Calculated properties

- CoSrO2 (space group No. 152): r²SCAN+U net magnetic moment μ 0.00 μ_B/atom
- YAlH6 (space group R-3m): HSE06 net magnetic moment μ 0.00 μ_B/atom
- U5Ge3C (space group No. 193): r2SCAN (remark: the magnetic order is undecided) net magnetic moment μ 1.55 μ_B/atom
- GaCoLu (space group No. 189): r2SCAN net magnetic moment μ 0.00 μ_B/atom
- lanthanum tungsten nitride (space group No. 15): r2SCAN net magnetic moment μ 0.00 μ_B/atom
- NiMn2Mg2As3 (space group No. 194): r2SCAN net magnetic moment μ 0.00 μ_B/atom
- iron trihydroxide (space group No. 9): r²SCAN+rVV10 net magnetic moment μ 0.00 μ_B/atom
- YNaRb2Cl6 (space group No. 225): r²SCAN+rVV10 net magnetic moment μ 0.00 μ_B/atom